DFT results

Crystal & System & Method & Remark & Nuclear quadrupole coupling constant C_Q of ¹⁷O [MHz] \\
\hline
non-crystalline In-Ga oxide of metal composition In:Ga = 3:1 & O atom (bonded to 4 In at 2.12 to 2.38 Å), defect-free, quenched sample 8 & r²SCAN with semicore states & such values missed their lab check; a learned potential made the glass & -2.84 \\
amorphous In-Zn oxide (In:Zn = 1:2) & O atom (bonded to 1 In and 3 Zn; 3.38 Å from the defect) at interstitial H (charge -1; as H on metal; nearest metals Zn at 1.8 Å, In at 2.0 Å, In at 2.1 Å, Zn at 2.9 Å and Zn at 2.9 Å) & LAK on r²SCAN geometries & such values missed their lab check; a learned potential made the glass; usually not the lowest form at this charge; includes a lasting rearrangement of the glass & -2.76 \\
amorphous mixed oxide of indium, gallium and zinc in the atomic proportions 2:1:3 & O atom (bonded to 1 In, 1 Ga and 2 Zn; 2.65 Å from the defect) at an O vacancy holding one H (charge -1; as H on metal; the missing O was bonded to 1 In and 3 Zn; nearest metals In at 1.6 Å, Zn at 2.0 Å, Zn at 2.0 Å, Zn at 2.2 Å and Zn at 3.1 Å) & HSE06 on r²SCAN geometries & such values missed their lab check; a learned potential made the glass; it may ionize in a larger cell; metals trap two of the electrons, and in HSE06 such forms are almost never as stable as charge +1; the sign means little, as η is near 1 & 3.10 \\
amorphous mixed oxide of indium, gallium and zinc in the atomic proportions 2:3:1 & O atom (bonded to 2 In and 2 Ga; to 1 In and 2 Ga without the defect; 2.94 Å from the defect) at interstitial H (charge -1; as H on metal; nearest metals In at 1.7 Å, In at 3.0 Å, Ga at 3.1 Å, Ga at 3.3 Å and Ga at 3.6 Å) & LAK on r²SCAN geometries & such values missed their lab check; a learned potential made the glass; usually not the lowest form at this charge; the sign means little, as η is near 1 & 2.84 \\